r2SCAN run on VNb₃Si₂C₂ (space group P3m1) finished: theoretical density = 6.416 g cm⁻³, ⟨dNN⟩ = 2.271 Å, lattice parameter a = 3.167 Å, unit-cell edge length c = 12.21 Å, average Si-site bond length (12 nearest neighbors) = 2.894 Å
r2SCAN run on RhPTe (space group P2₁3) finished: theoretical density = 7.798 g cm⁻³, ⟨dNN⟩ = 2.453 Å, lattice parameter a = 6.062 Å, average Te-site bond length (4 nearest neighbors) = 2.602 Å
r2SCAN run on Y₆PO₁₂ (space group R-3) finished: theoretical density = 5.140 g cm⁻³, ⟨dNN⟩ = 2.009 Å, lattice parameter a = 9.611 Å, unit-cell edge length c = 9.164 Å, average P-site bond length (6 nearest neighbors) = 1.749 Å
r2SCAN run on Mg₃LiTlO₄ (space group Cm) finished: theoretical density = 5.094 g cm⁻³, ⟨dNN⟩ = 2.042 Å, lattice parameter a = 11.32 Å, lattice constant b = 3.465 Å, unit-cell edge length c = 7.960 Å, angle between the a and c axes of the conventional cell = 133.4 deg
r2SCAN run on Mg3Zr2TiPd6 (space group Immm) finished: theoretical density = 7.781 g cm⁻³, ⟨dNN⟩ = 2.743 Å, lattice parameter a = 4.557 Å, lattice constant b = 6.452 Å, unit-cell edge length c = 13.67 Å, average distance between Zr and its 8 nearest neighbours = 2.830 Å
r2SCAN run on Zr4Ag4Al3Ga (space group Imm2) finished: theoretical density = 7.073 g cm⁻³, ⟨dNN⟩ = 2.739 Å, lattice parameter a = 4.503 Å, lattice constant b = 12.66 Å, unit-cell edge length c = 7.800 Å, average distance between Al and its 3 nearest neighbours = 2.597 Å
r2SCAN run on MgCd5Pt4Au2 (space group I4/mmm) finished: theoretical density = 14.04 g cm⁻³, ⟨dNN⟩ = 2.841 Å, lattice parameter a = 4.230 Å, unit-cell edge length c = 23.26 Å, average distance between Mg and its 12 nearest neighbours = 2.864 Å, average distance between Cd and its 12 nearest neighbours = 2.920 Å
r2SCAN run on ZnAg₂SiSe₄ (space group I-4) finished: theoretical density = 5.378 g cm⁻³, ⟨dNN⟩ = 2.404 Å, lattice parameter a = 5.978 Å, unit-cell edge length c = 10.80 Å, average Si-site bond length (4 nearest neighbors) = 2.291 Å
PBEsol run on Cu3CdZn2O6 (space group P3m1) finished: theoretical density = 6.097 g cm⁻³, ⟨dNN⟩ = 1.960 Å, lattice parameter a = 3.212 Å, unit-cell edge length c = 16.16 Å, average Cu-site bond length (4 nearest neighbors) = 1.951 Å
r2SCAN+rVV10 run on germanium selenide (space group I4/m) finished: theoretical density = 4.504 g cm⁻³, ⟨dNN⟩ = 2.521 Å, lattice parameter a = 11.08 Å, unit-cell edge length c = 3.644 Å, average Se-site bond length (3 nearest neighbors) = 2.562 Å; vs measured: GeSe (Pnma): density 5.6 g/cm³
r2SCAN run on PtSeO₄ (space group I-4) finished: theoretical density = 6.929 g cm⁻³, ⟨dNN⟩ = 1.740 Å, lattice parameter a = 6.169 Å, unit-cell edge length c = 4.258 Å
r2SCAN run on AuMoTi (space group P4/nmm) finished: theoretical density = 11.61 g cm⁻³, ⟨dNN⟩ = 2.716 Å, lattice parameter a = 3.220 Å, unit-cell edge length c = 9.404 Å, average Mo-site bond length (14 nearest neighbors) = 2.929 Å
r2SCAN run on Pt₃Rh (space group I4/mmm) finished: theoretical density = 19.17 g cm⁻³, ⟨dNN⟩ = 2.762 Å, lattice parameter a = 3.905 Å, unit-cell edge length c = 7.814 Å, average Pt-site bond length (12 nearest neighbors) = 2.762 Å
r2SCAN run on TiGe2C3 (space group P63mc) finished: theoretical density = 5.131 g cm⁻³, ⟨dNN⟩ = 1.990 Å, lattice parameter a = 3.257 Å, unit-cell edge length c = 16.14 Å, average Ge-site bond length (4 nearest neighbors) = 1.990 Å
PBEsol run on RbCsS (space group P6₃/mmc) finished: theoretical density = 4.083 g cm⁻³, ⟨dNN⟩ = 3.381 Å, lattice parameter a = 5.554 Å, unit-cell edge length c = 7.625 Å, average Rb-site bond length (3 nearest neighbors) = 3.207 Å
r2SCAN run on CdMg3Se4 (space group Pmm2) finished: theoretical density = 3.868 g cm⁻³, ⟨dNN⟩ = 2.583 Å, lattice parameter a = 4.244 Å, lattice constant b = 8.477 Å, unit-cell edge length c = 5.981 Å, average Se-site bond length (4 nearest neighbors) = 2.595 Å
r2SCAN run on NbMo₂Si₂ (space group P4/mbm) finished: theoretical density = 7.662 g cm⁻³, ⟨dNN⟩ = 2.556 Å, lattice parameter a = 6.735 Å, unit-cell edge length c = 3.258 Å, average Mo-site bond length (6 nearest neighbors) = 2.563 Å
r2SCAN run on Al₂GaAgCa (space group I4mm) finished: theoretical density = 4.522 g cm⁻³, ⟨dNN⟩ = 2.716 Å, lattice parameter a = 4.139 Å, unit-cell edge length c = 11.64 Å, average Ag-site bond length (5 nearest neighbors) = 2.624 Å
HSE06 run on calcium carbonate (space group R32) finished: theoretical density = 2.636 g cm⁻³, ⟨dNN⟩ = 1.504 Å, lattice parameter a = 4.954 Å, unit-cell edge length c = 8.901 Å, average Ca-site bond length (6 nearest neighbors) = 2.381 Å; vs measured: CaCO3 (hexagonal): density 2.71 g/cm³ (single crystal)
r2SCAN run on Cu₃HfSe₄ (space group P-43m) finished: theoretical density = 6.166 g cm⁻³, ⟨dNN⟩ = 2.487 Å, lattice parameter a = 5.693 Å, average distance between Se and its 4 nearest neighbours = 2.491 Å
r2SCAN run on ZrS2 (space group Pbca) finished: theoretical density = 4.272 g cm⁻³, ⟨dNN⟩ = 2.541 Å, lattice parameter a = 6.189 Å, lattice constant b = 12.10 Å, unit-cell edge length c = 6.450 Å, mean distance between the S site and its first-shell neighbors = 2.633 Å; vs measured: ZrS2 (hexagonal, P-3m1): density 3.87 g/cm³
r2SCAN run on Y₃SbSe₂ (space group Immm) finished: theoretical density = 5.832 g cm⁻³, ⟨dNN⟩ = 2.925 Å, lattice parameter a = 4.187 Å, lattice constant b = 5.935 Å, unit-cell edge length c = 12.52 Å, average Se-site bond length (6 nearest neighbors) = 2.941 Å
r2SCAN run on CuInC4N4 (space group P-43m) finished: theoretical density = 2.127 g cm⁻³, ⟨dNN⟩ = 1.332 Å, lattice parameter a = 6.042 Å, average In-site bond length (4 nearest neighbors) = 2.150 Å
r2SCAN run on AgBaAsSe₃ (space group P2₁/m) finished: theoretical density = 5.912 g cm⁻³, ⟨dNN⟩ = 2.716 Å, lattice parameter a = 7.906 Å, lattice constant b = 4.195 Å, unit-cell edge length c = 9.996 Å, angle between the a and c axes of the conventional cell = 109.3 deg